Simulation summary

rev-vdW-DF2 run on 2×1-reconstructed (100) face of silicon with each row consisting of identically oriented OH–Si–Si–H dimers, band of the bend of SiH bonded to three Si (4 modes per cell) at the reacting site after the step O-H* + O-MoO2Cl* → (O)2MoO2* + HCl (earlier: MoO2Cl2 binds at O-H and loses Cl as HCl), 1.2 nm² cell (remark: the product may have lower forms) finished: ω_harm (intensity-weighted mean) = 589 cm⁻¹